DFT results

Within RPBE//r2SCAN+rVV10, the reaction (O)2Ta(NMe2)3* + H2O → (O)2Ta(NMe2)2(OH)* + HNMe2 (co-reactant's ligand exchange; following O-H* + Ta(NMe2)5 → O-Ta(NMe2)4* + HNMe2 and then O-H* + O-Ta(NMe2)4* → (O)2Ta(NMe2)3* + HNMe2; the grafted Ta is bonded to two O of the surface) on amorphous SiO2 surface with 4.1 OH groups per square nanometer (slab area 1.45 nm² per cell) (remark: r2SCAN+rVV10 missed its lab check on barriers; a higher saddle may lie on the way; one patch of a glass that a learned potential made) is found to have an activation barrier (from the adsorbed state) of 0.67 eV, a transition-state energy (relative to the separated reactants) of 0.40 eV, a reverse barrier (from the adsorbed products) of 1.11 eV and an overall barrier (largest rise from any state to a later one, desorption included) of 0.67 eV.